DFT results

With r²SCAN, we obtain for Ga2S2Te (I4_1md) (uniaxial [100] strain of +3%) a low-frequency dielectric constant of 8.